* SnZn in C2/m, #12: HSE atomic volume 21.9 Å³ per atom
* AlCu3S4 in I-42m, #121, +2.25% uniaxial deformation along [001], cell otherwise fixed: r²SCAN lowest zone-centre optic mode frequency (negative when imaginary) 97.79 cm^-1
* WVCN in Pmn21, #31: LAK density of states within about 0.2 eV of the Fermi energy 0.102 states/eV per atom
* Au2CaBaAsP in C2/m, #12: GGA-PBEsol atomic volume 23.2 Å³ per atom
* SnMg4SiO8 in F-43m, #216: SOGGA11 bulk modulus B 136 GPa
* MgCdZnSe3 in P63mc: LDA enthalpy of formation -0.79 eV atom⁻¹
* YLa2F3At6 in Cm, #8: r2SCAN+rVV10 atomic volume 31.7 Å³ per atom
* Zr2N in I41/amd: HSE12s density of states within about 0.2 eV of the Fermi energy 0.319 states/eV per atom
* VRu2Zn in P4/mmm, -0.5% uniaxial strain along [110]: r²SCAN mean transverse strain ε_trans 0.167 %
* NiPtFe in I4mm, #107, biaxially strained by +2.4% in the (110) plane: r²SCAN net magnetic moment μ 1.39 μB/atom
* AlCuIrMg in F-43m, #216: HSE density of states within about 0.2 eV of the Fermi energy 0.283 states/eV per atom, average vF 10.08 10⁵ m/s, polycrystalline shear modulus in the Voigt-Reuss-Hill approximation 52.81 GPa, Young's modulus (Voigt–Reuss–Hill average) 141.3 GPa, c11 174.9 GPa, c12 130.7 GPa
* NiAuHf2 in Amm2, #38: r2SCAN+rVV10 atomic volume 17.9 Å³ per atom